With PBEsol on HSE06 geometries, we obtain for the Mg_{Al}–C_{O} pair in corundum (Al2O3) (charge 0, spin 1/2, about C1 symmetry, nucleus: Al with 5 O at 1.87 to 1.98 Å and 1 C at 1.94 Å, 1.94 Å from the atom with the most spin) an aluminum-27 nuclear quadrupole coupling eQV_zz/h of -12.0 MHz and a Voronoi spin population of the atom of 0.002 electrons.
Calculations on Cd_{Al} in AlN (charge +1, spin 1, about C1 symmetry, nucleus: Al with 4 N at 1.88 to 1.90 Å, 1.9 Å from the atom with the most spin, mean of 2 alike) with r2SCAN on HSE06 geometries yield an aluminum-27 nuclear quadrupole coupling eQV_zz/h of 4.12 MHz and a Voronoi spin population of the atom of -0.002 electrons.
Calculations on the V_{C}–Al_{C} pair in cubic diamond (C) (charge -1, spin 1, about D3d symmetry, nucleus: Al with 6 C at 2.02 Å, part of the defect, 2.02 Å from the atom with the most spin) with PBEsol on HSE06 geometries yield an aluminum-27 nuclear quadrupole coupling eQV_zz/h of 0.56 MHz and a Voronoi spin population of the atom of 0.069 electrons.
Calculations on the N_{O}–Al_{Sn} pair in rutile SnO2 (space group P4_2/mnm) (charge -1, spin 1/2, about C2v symmetry, nucleus: Al with 5 O at 1.92 to 1.97 Å and 1 N at 2.03 Å, part of the defect, 2.03 Å from the atom with the most spin) with DD-PBE0 on HSE06 geometries yield an aluminum-27 nuclear quadrupole coupling eQV_zz/h of 4.00 MHz and a Voronoi spin population of the atom of -0.005 electrons.
Calculations on Al on Ga's site next to Fe on Ga's site in wurtzite GaN (space group P63mc) (charge 0, spin 5/2, about C1 symmetry, nucleus: Al with 4 N at 1.89 to 1.91 Å, part of the defect, 3.18 Å from the atom with the most spin) with HSE yield an aluminum-27 nuclear quadrupole coupling eQV_zz/h of 0.85 MHz, an asymmetry of the EFG tensor of 0.55, a Voronoi spin population of the atom of 0.010 electrons, a l = 0 projected spin population in the atom's PAW sphere of 0.001 electrons, a spin-up minus spin-down p occupation in the atom's PAW sphere of 0.003 electrons and a d contribution to the site's PAW-sphere spin magnetisation of 0.003 electrons.